gaseous TaF4Cl⁻, doublet, anion of: chlorotetrafluorotantalum
functional: ωB97X-D3(BJ)
largest F–Ta–F bond angle: 128 deg

gaseous TaPhF4⁻, doublet, anion of: tetrafluoro(phenyl)tantalum
functional: ωB97X-D3(BJ)
largest F–Ta–F bond angle: 159 deg